Calculated properties

When an atomically thin sheet of ZnCl₂ in #166 (1 layer) is calculated with PBE+D3(BJ), the mean distance to the nearest neighbour is 2.472 Å, the height between the outermost atoms is 2.763 Å and the lattice constant a is 3.551 Å.
We ran GGA-PBEsol on the (0 1 0) facet of Fe₂SbAsS₂ in #2 (5.4 Å film) (remark: doubtful) and found that its mean distance to the nearest neighbour is 2.247 Å, its distance between the film's outermost nuclei is 4.016 Å and its shortest distance between two atoms is 2.134 Å.
We ran GGA-PBEsol on the (1 1 1) facet of Fe in #225 (5.9 Å film) (remark: doubtful) and found that its mean distance to the nearest neighbour is 2.354 Å, its distance between the film's outermost nuclei is 3.801 Å and its shortest distance between two atoms is 2.354 Å.
We ran rev-vdW-DF2 on an atomically thin sheet of r-BN in #160 (4 layers) and found that its mean distance to the nearest neighbour is 1.450 Å, its height between the outermost atoms is 9.857 Å and its mean spacing of the layers is 3.285 Å.
We ran GGA-PBE on the (0 0 1) facet of Co in #227 (4.3 Å film) and found that its mean distance to the nearest neighbour is 2.288 Å, its distance between the film's outermost nuclei is 3.232 Å and its shortest distance between two atoms is 2.205 Å.
We ran LDA on the (101̄0) facet of NiAs-type TiS (13.8 Å film) and found that its mean distance to the nearest neighbour is 2.386 Å, its distance between the film's outermost nuclei is 12.92 Å and its shortest distance between two atoms is 2.303 Å.
When the (0 1 0) facet of NiPtSi₂ in #26 (5.9 Å film) is calculated with GGA-PBE, the mean distance to the nearest neighbour is 2.323 Å, the distance between the film's outermost nuclei is 4.595 Å and the shortest distance between two atoms is 2.299 Å.
When a (110) film of InP (about 8 Å thick, with N for the outermost P) is calculated with GGA-PBEsol, the mean distance to the nearest neighbour is 2.258 Å, the height between the outermost atoms is 5.332 Å and the distance from a replaced site to the nearest atom of the rest of the film is 2.129 Å.